Computed values

Calculations on Cu2InAlSeS3 in P1 with a fit to the RPA's screening (on r2SCAN's bands) yield a range-separation parameter μ of 1.25 Å⁻¹.
With a fit to the RPA's screening (on r2SCAN's bands), we obtain for silver beryllium aluminum telluride (AgBe2AlTe4) in I-4 a range-separation parameter μ of 1.19 Å⁻¹.